At the RPBE//r2SCAN+rVV10 level, the reaction C3H7O* → C3H7* + O* at a full inhibitor layer of isopropanol (bound by iPrOH → C3H7O* + ½ H2; 3.4 per nm²) on clean Cu(111) surface (1.48 nm² cell) (remark: r2SCAN+rVV10 missed its lab check on layers' densities and losses; the products may lie far above their lowest places) shows a reaction energy ΔE, products in the adsorbed state of 1.63 eV. At the r2SCAN+rVV10 level, the reaction [C3H3N2]H* + Hf(NMe2)4 → [C3H3N2]Hf(NMe2)3* + HNMe2 (Hf(NMe2)4 = tetrakis(dimethylamido)hafnium) at a full inhibitor layer of imidazole (bound by imidazole + OH* → C3H3N2* + H2O; 3.3 per nm²) on a-HfO₂ (6.7 OH/nm²) (1.19 nm² cell) (remark: one patch of a glass that a learned potential made) shows a net Bader charge of the reacting H atom at the TS of 0.52 e and a net Bader charge of the reacting Hf atom at the TS of 2.45 e. According to transition-state theory on rev-vdW-DF2//r2SCAN+rVV10, the reaction O-H* + Si(NCO)4 → O-Si(NCO)3* + HNCO at a full inhibitor layer of (dimethylamino)trimethylsilane (bound by SiMe3(NMe2) + H* → SiC3H9* + C2H7N; 2.8 per nm²) on a-SiO₂ (4.1 OH/nm²) (1.45 nm² cell, gas at 10 Pa) (remark: not checked against measurements; one patch of a glass that a learned potential made; the slab has a lower form; with estimated vibrations) has a log10(net TOF / s⁻¹) at 150 °C, without competing reactions of -27.5, a log10(net TOF / s⁻¹) at 250 °C, without competing reactions of -23.0 and a log10(net TOF / s⁻¹) at 350 °C, without competing reactions of -19.9. At the optB88-vdW//r2SCAN+rVV10 level, (cyclopentadienyl)tris(dimethylamido)zirconium adsorbed on a full inhibitor layer of aniline (bound by aniline → C6H6N* + ½ H2; 2.7 per nm²) on clean W(110) surface (1.48 nm² cell) (remark: not checked against measurements) shows an adsorption energy of the intact molecule, negative when bound of -1.19 eV. At the transition-state theory on r2SCAN+rVV10 level, the reaction [C4H3S]* + Mo(CO)6 → [C4H3S]Mo(CO)5* + CO at a full inhibitor layer of thiophene (bound by thiophene → C4H3S* + ½ H2; 3.9 per nm²), less one molecule per cell, on bare TiN(100) (1.78 nm² cell, gas at 10 Pa) (remark: not checked against measurements; from a constrained structure, not a true saddle; with estimated vibrations) shows an Arrhenius activation energy of the reaction from the adsorbed state at 250 °C of 1.88 eV, a log10 of the first-order pre-exponential factor for reaction of the adsorbed species in s⁻¹ at 250 °C of 13.1, a log10 of the first-order rate constant for reaction of the adsorbed species, in s⁻¹, at 250 °C of -5.0 and a log10 of the reactive sticking probability at 250 °C of -13.2. According to transition-state theory on r2SCAN+rVV10, the reaction Ru(EtCp)2 → C14H17Ru* + H* (by C-H scission; Ru(EtCp)2 = bis(ethylcyclopentadienyl)ruthenium) at a full inhibitor layer of acetone (bound by acetone → C3H5O* + ½ H2; 4.4 per nm²) on clean Ru(0001) surface (1.57 nm² cell, gas at 10 Pa) (remark: not checked against measurements; a spectator ligand has slipped on or left its metal; an unconfirmed saddle; assumes that the H is carried off; the inhibitors move aside, over an unknown barrier; with estimated vibrations) has a log10(net TOF / s⁻¹) at 150 °C, without competing reactions of -24.7, a log10(net TOF / s⁻¹) at 250 °C, without competing reactions of -20.3 and a log10(net TOF / s⁻¹) at 350 °C, without competing reactions of -17.2.